At the r²SCAN level, IrRh₈ (I4/mmm) shows a resistivity–mean free path product along the worst axis of 4.43 ×10⁻¹⁶ Ω m².
According to r²SCAN, CaAg2Zn3 (P6/mmm) has a resistivity–mean free path product along the worst axis of 11.6 ×10⁻¹⁶ Ω m².
According to r²SCAN, IrW₄Ta₅ (P4/mmm) has a resistivity–mean free path product along the worst axis of 17.4 ×10⁻¹⁶ Ω m².
According to r²SCAN, CuPt₆Pd₂ (P6̄m2) has a resistivity–mean free path product along the worst axis of 19.2 ×10⁻¹⁶ Ω m².
At the r²SCAN level, Al₄PdCoY₂ (Amm2) shows a resistivity–mean free path product along the worst axis of 23.2 ×10⁻¹⁶ Ω m².
According to r2SCAN+rVV10, Sr₉Sb₃N₂ (P3̄m1) has a resistivity–mean free path product along the worst axis of 67.3 ×10⁻¹⁶ Ω m².
At the r²SCAN level, Sn₂Pd₂Mg (Pmmn) shows a resistivity–mean free path product along the worst axis of 29.3 ×10⁻¹⁶ Ω m².
According to r²SCAN, Al₂Au₃Mg₂ (C2/m) has a resistivity–mean free path product along the worst axis of 11.5 ×10⁻¹⁶ Ω m².
At the r²SCAN level, Zr2PtGa2 (C2/m) shows a resistivity–mean free path product along the worst axis of 23.6 ×10⁻¹⁶ Ω m².
At the r²SCAN level, Al₃ZnLa₄ (P4/mmm) shows a resistivity–mean free path product along the worst axis of 23.2 ×10⁻¹⁶ Ω m².
At the r²SCAN level, AgPd₂Y₈ (C2/m) shows a resistivity–mean free path product along the worst axis of 33.0 ×10⁻¹⁶ Ω m² and a transport spin polarization of 5 %.
According to r²SCAN, Ga₄Pd₂Y (Pnma) has a resistivity–mean free path product along the worst axis of 40.1 ×10⁻¹⁶ Ω m².
According to r²SCAN, In₆Pd₄Ba (I4̄2m) has a resistivity–mean free path product along the worst axis of 24.1 ×10⁻¹⁶ Ω m².
At the r²SCAN level, Y3IrS2 (I4/mmm) shows a resistivity–mean free path product along the worst axis of 26.4 ×10⁻¹⁶ Ω m².
At the r²SCAN level, MoRh6Pd (P4/mmm) shows a resistivity–mean free path product along the worst axis of 8.77 ×10⁻¹⁶ Ω m².
At the r²SCAN level, In₂RuNiLa₆ (R3̄) shows a resistivity–mean free path product along the worst axis of 23.2 ×10⁻¹⁶ Ω m².